Computed values

Formula & Symmetry & System & Theory & Remark & Result \\
\hline
wurtzite AlN & P63mc & S on N's site, charge +1, no free-carrier scattering, 1e20 defects/cm³, averaged over directions & HSE06 (partly with r²SCAN force constants) + T-matrix and Boltzmann transport & the same calculation in r2SCAN missed its lab check on dopants that give free carriers; the defect's scattering is probably a little low & lattice thermal conductivity at 200 K 319 W/(m K); lattice thermal conductivity at 400 K 141 W/(m K); lattice thermal conductivity at 600 K 94.8 W/(m K) \\
the reaction CH2CHCH2* + O* → CH2CHCH* + OH* on Co(0001) & - & - & harmonic transition-state theory on optB88-vdW//rev-vdW-DF2 & the same calculation in rev-vdW-DF2 missed its lab check on barriers & log10 of the forward rate constant in s⁻¹ (200 °C, per site at unit coverages) 1.5; log10 of the forward rate constant in s⁻¹ (300 °C, per site at unit coverages) 3.5; log10 of the forward rate constant in s⁻¹ (400 °C, per site at unit coverages) 4.9; log10 of the backward rate constant in s⁻¹ (300 °C, per site at unit coverages) 6.1 \\
perovskite-phase SrTiO$_3$ with Ba occupying 4 of the Sr sites in 8 formula units & - & one quasi-random cell, (001) film clamped to the lattice of SrRuO3, space group P42mc, pseudocubic axes a ≤ b & LDA & not checked against measurements; for one orientation of the dopants; omits the quantum motion that keeps real SrTiO3 non-polar; includes local shifts around the defects & mean polar displacement of Ti along a 0.000 Å; mean polar displacement of Ti along b 0.000 Å; mean polar displacement of Ti along c 0.109 Å \\
isolated F⁰–Ba⁰ atom pair & - & lowest-energy state found, with respect to the isolated atoms & scalar-relativistic Hartree-Fock & not checked against measurements & interaction energy (0.2 Å apart) 8957.9 eV; interaction energy (0.25 Å apart) 5516.5 eV; interaction energy (0.3 Å apart) 3657.1 eV; interaction energy (0.35 Å apart) 2550.0 eV; interaction energy (0.4 Å apart) 1816.1 eV; interaction energy (0.45 Å apart) 1312.2 eV \\
C$_2$F$_4$-adsorbed α-cristobalite SiO$_2$ (101) surface, 4.9 single silanol groups/nm² & - & coverage 0.61 per nm², reacted: C2HOF4 (with OH from the surface, on Si) & HSE06-D3//r²SCAN+rVV10 & the same calculation in r2SCAN+rVV10 missed its lab check; other products may be lower & reactive adsorption energy from the gas (negative if exothermic) -0.69 eV \\
aqueous conversion of [Hg(C2H7NO)(H2O)3]²⁺ (square pyramidal, singlet, ligand bound by 1 alcohol OH and 1 amine N, protonated at coordinated alcohol O) to [Hg(C2H7NO)(H2O)3]²⁺ (seesaw, singlet, ligand bound by 1 amine N, protonated at alcohol O) & - & ligand, in any protonation state: ethanolamine & ωB97M-V/SMD//B3LYP-D4 with 12 explicit outer waters and a learned potential's vibrations & not checked against measurements; unsure by about 10 kJ/mol & standard Gibbs energy change at 25 °C 13.0 kJ/mol \\
gaseous BiMe2 & - & name: dimethylbismuth & ωB97M-V//ωB97X-D3(BJ) & - & Bi 6p share of the orbital emptied by vertical ionization 95 %; H 1s share of the orbital emptied by vertical ionization 4 %; root-mean-square radius of the orbital emptied by vertical ionization 1.8 Å \\
adsorbed SiH$_3$I on Si-terminated TaSi$_2$(10-12) & - & - & optB88-vdW//rev-vdW-DF2 & the same calculation in rev-vdW-DF2 missed its lab check on binding energies & harmonic free energy of adsorption at 10 Pa (200 °C) 0.71 eV; harmonic free energy of adsorption at 10 Pa (300 °C) 0.93 eV; harmonic free energy of adsorption at 10 Pa (400 °C) 1.15 eV \\
gaseous Pd(CO) & - & name: carbonylpalladium & ωB97X-D3(BJ) & - & harmonic wavenumber (mode 1 of 4 in ascending order) 261 cm-1; harmonic wavenumber (mode 2 of 4 in ascending order) 263 cm-1; harmonic wavenumber (mode 3 of 4 in ascending order) 455 cm-1; harmonic wavenumber (mode 4 of 4 in ascending order) 2158 cm-1 \\
a free-standing (010) film of 6 cation layers cut from polar orthorhombic (Pca21) ZrO2 & - & polar axis c, at +1.5% biaxial strain, bare & one-shot HSE06 on r²SCAN+rVV10 orbitals and geometries & not checked against measurements; it may have no barrier to the lower form; only metastable; the k-mesh can miss a band edge & electron affinity (from the bulk band edge, mean of both faces) 3.00 eV \\
initially bare GaN(10-10), after replacing 1.0 N per nm² by 3 Cl each & - & removal of one surface atom as GaCl3(g), 0.99 nm² cell & r²SCAN+rVV10 & not checked against measurements; an upper bound & removal energy (at the easiest site found, with any ligands taken from the surface) 5.79 eV \\
F_i in an amorphous-Al$_2$O$_3$ stack bounded by W(110) electrodes, with 6.2 more O atoms per nm² & - & separation of 1.8 Å from the electrode's top atomic plane facing interface 1, areal concentration 8.8×10¹³ cm⁻² & LAK & one site in one model; not checked against measurements & formation energy at the electrode's Fermi level (against F2 molecules) -4.33 eV \\
H-covered Si(001)-2×1 with unrebonded SB steps & - & reaction Si3H8(g) + H* → Si2H5* + SiH4(g) (exchange with a surface group; the molecule's Si atom gives one of its own H atoms to the leaving group, and takes the surface's) at a surface Si atom at a step's edge, in-plane supercell area 4.73 nm² & HSE06-D3(BJ)//r²SCAN+rVV10 & not checked against measurements & adsorption energy before reaction (negative if bound) -0.56 eV; reaction energy (from the separated reactants to the separated products) -0.39 eV; reaction energy (from the separated reactants to the adsorbed products, before desorption) -0.63 eV; desorption energy of the gaseous product 0.25 eV \\
Ba-substituted polar orthorhombic Hf$_{0.5}$Zr$_{0.5}$O$_2$ with Ba on 3.12% of cation sites and 1.56% of the O sites vacant to compensate it & - & ε$_{biax}$ = 0%, (111) film, one Zr$_{16}$Hf$_{15}$BaO$_{63}$ SQS, monodomain, axes: 1 long, 3 along P (P = 0 in fluorite) & LDA & not checked against measurements & elastic constant C44 88 GPa; elastic constant C55 90 GPa; elastic constant C66 122 GPa \\
fragmentation of cyclo[CH(SiCl$_2$)CHCHCHCH] into cyclopentadienyl and SiCl$_2$ (all species adsorbed) on the (021) plane of C49-TiSi$_2$ (Si termination, axes ordered a < c < b) & - & - & rev-vdW-DF2 & - & Si-C distance in the transition state (breaking bond) 2.38 Å; magnitude of the transition state's imaginary frequency (rigid slab) 172 cm-1; net Bader charge on the adsorbate in the transition state -0.81 e; zero-point correction to the forward barrier -0.04 eV \\
Al-terminated RuAl(100) surface with one Al atom at 2.8 Å depth replaced by Ag & - & - & r²SCAN+rVV10 on rescaled rev-vdW-DF2 geometries & the same calculation in rev-vdW-DF2 missed its lab check on pure metals & substitution energy (Ag taken from solid Ag, Al returned to solid Al) 3.40 eV; segregation energy (from the like site 5.8 Å deep, negative if this site is favored) -0.31 eV \\
zincblende GaP & - & Cu in an interstitial position (Cu$_\text{i}$), 1E20 defects/cc, defect charge +1, free-carrier scattering off & r²SCAN + T-matrix and Boltzmann transport & this method missed its lab check on dopants that give free carriers; the defect's scattering is probably a little low; may not be converged in the phonon mesh & lattice thermal conductivity at 200 K 51.2 W/(m K); lattice thermal conductivity at 400 K 28.0 W/(m K); lattice thermal conductivity at 600 K 20.0 W/(m K) \\
bare m-HfO$_2$(-111) surface & - & surface Hf atom (bonded to 6 O, and to N of the adsorbate; 1.1 Å below the adsorbate-free surface's top heavy atom) beside intact adsorbed NH3, adsorbate coverage of 0.76 per nm² & r²SCAN ΔSCF on r²SCAN+rVV10 geometries & its lab check passed, but had no case like this; its calibration, in a metal, may not carry over; less sure for a transition metal in a compound & core-level Hf 4f7/2 binding energy (from the vacuum level of the adsorbate-free surface, calibrated to one measured line) 21.81 eV \\
amorphous In$_2$O$_3$ (a-In$_2$O$_3$) & - & O atom (bonded to 4 In at 2.08 to 2.34 Å), sample 4, generated by quenching, no defect introduced & r2SCAN & such values missed their lab check; a learned potential made the glass & quadrupole coupling C_Q of ¹⁷O 2.81 MHz; field-gradient asymmetry η 0.53 \\
one Ru ad-atom on Ru(0001) covered by 1.0 ML of pseudomorphic Ag & - & - & PBEsol & the same calculation in r2SCAN+rVV10 missed its lab check on metal adatoms; the added element's arrangement is assumed & adsorption energy from the free atom (negative if bound) -3.128 eV \\
InP (F-43m) with Ge on 6.25% of the P sites (1.2×10²¹ cm⁻³) & - & periodic array of neutral dopants, at the undoped r2SCAN+rVV10 lattice, no spin-orbit coupling & HSE06 on r²SCAN geometries & not checked against measurements & spectral weight kept by the unfolded band (at the Fermi surface) 63 %; share of the band on Ge (at the Fermi surface) 16 %; share of the band on the replaced atom before doping (at the Fermi surface) 4.6 % \\
NH$_2$- and NH-covered beta-phase Si$_3$N$_4$(10-10) (4.5 and 4.5 per nm², respectively) & - & surface N atom (bonded to 2 H and Si, and to Hf of the adsorbate; donating an H bond to N; level with the adsorbate-free surface's top heavy atom) beside the adsorbed product of the step N-H* + Hf(NMe2)4 → N-Hf(NMe2)3* + HNMe2, adsorbate coverage of 0.76 per nm² & PBEsol ΔSCF on r²SCAN+rVV10 geometries & its lab check passed, but had no case like this; the product may have lower forms & core-level N 1s binding energy (from the vacuum level of the adsorbate-free surface, calibrated to one measured line) 402.62 eV; core-level N 1s binding-energy shift (relative to the substrate's own line) 1.14 eV \\
gas-phase reaction [AgEt]2 → 2 AgEt & - & - & r²SCAN-D4//PBE0-D3(BJ) & not checked against measurements & dissociation enthalpy at 298 K 81.1 kJ/mol \\
δ′-NbN & - & after r2SCAN structural relaxation & r²SCAN + SOC & - & product ρλ of resistivity and mean free path (constant mean free path, along a) 28.6 ×10⁻¹⁶ Ω m²; product ρλ of resistivity and mean free path (constant mean free path, along c) 20.0 ×10⁻¹⁶ Ω m²; product ρλ of resistivity and mean free path (constant mean free path, from the conductivity's mean over directions) 25.0 ×10⁻¹⁶ Ω m² \\
4H-SiC & P6$_3$mc & C monovacancy (V$_\text{C}$), quasi-cubic (k) C site, total magnetic moment 1 μB for q = +1 and 0 μB for q = 0, metastable configuration for q = 0 & HISS & a lower electronic state was found; such values missed their lab check & emission width at 0 K (electron capture at charge +1) 0.42 eV; emission width at 0 K (hole capture at charge 0) 0.47 eV \\
amorphous In-Ga-Zn-O (In:Ga:Zn = 1:1:4) & - & O atom (neighbours Ga at 1.87 Å (which has 4 O), Zn at 1.98 Å (3 O), Zn at 2.01 Å (5 O), Zn at 2.15 Å (4 O); 2.55 Å from the defect) at an O vacancy holding one H (charge +1; as H on metal; the missing O was bonded to 1 In and 3 Zn; nearest metals Zn at 1.9 Å, Zn at 1.9 Å, Zn at 1.9 Å, In at 2.4 Å and Zn at 3.4 Å) & LAK on r²SCAN geometries & such values missed their lab check; a learned potential made the glass; the sign means little, as η is near 1 & quadrupole coupling C_Q of ¹⁷O -3.42 MHz; field-gradient asymmetry η 0.92 \\
CH$_3$C(CH)OH(ads) on Rh(111) & - & - & rev-vdW-DF2 & - & shortest bond from adsorbate C to surface Rh 2.00 Å; shortest bond from adsorbate O to surface Rh 2.26 Å; longest C-H bond length within the adsorbate 1.12 Å; longest C-C bond length within the adsorbate 1.50 Å; C-O bond length within the adsorbate 1.43 Å; O-H bond length within the adsorbate 0.98 Å \\
film of HfO$_2$ on SiO$_2$-covered Si(001) & - & Si atom (bonded to 1 H at 1.46 Å and 3 O at 1.61 to 1.62 Å; bonded to the added H; 2.9 Å into the amorphous SiO2 from the SiO2/HfO2 interface nearest the channel's upper face) at interstitial H (charge -1; 2.2 Å into the amorphous SiO2 from the Si/SiO2 interface at the channel's upper face) in a stack & r²SCAN ΔSCF on HSE06 geometries & atoms' shifts narrowly missed their lab check; one small model of the interface; includes a wider rearrangement of the stack; the frozen core made Si's shifts 12% too large in test molecules; includes this model's interface dipole & core-level Si 2p binding-energy shift (relative to the mean line inside the Si without the defect) 3.09 eV \\
gaseous MoOCl(NEtMe) & - & name: chloro(ethylmethylamido)oxomolybdenum & ωB97M-V//ωB97X-D3(BJ) & - & Mo 4d share of the extra electron's orbital in the relaxed anion 72 %; Mo 5s share of the extra electron's orbital in the relaxed anion 22 %; root-mean-square radius of the extra electron's orbital in the relaxed anion 1.6 Å \\
gas-phase ligand-exchange pathway from SiCl(CH$_3$)$_3$ + SiH$_3$N(CH$_3$)$_2$ to SiCl(CH$_3$)$_2$(N(CH$_3$)$_2$) + SiH$_3$CH$_3$ & - & - & PW6B95-D3(BJ)//ωB97X-D3(BJ) & not checked against measurements & activation enthalpy at 298 K (from separated reactants, singlet path) 166.3 kJ/mol \\
aqueous cleavage of the Si-O bond of Si(OH)2-O in the ring Si(OH)2O(SiH2O)2 (a cluster model of strained SiO2) by acid hydrolysis with H3O⁺ & - & 3 additional explicit water molecules, 1 M etchant, associative mechanism & r²SCAN-D4/SMD//B3LYP-D4 & this method missed its lab check; the change with temperature is unreliable; probably too high, as the hydronium must stay beside the bond & log10 of the Eyring rate per bond in s⁻¹ (80 °C, 1 mol/L of etchant) -1.9; log10 of the Eyring rate per bond in s⁻¹ (160 °C, 1 mol/L of etchant) -1.0 \\
MgO & Fm-3m & interstitial F & r²SCAN with HSE06 band edges & a lower state may be missing; such peaks were too low in GaN & emission peak if radiative (electron capture at charge 0) 1.54 eV \\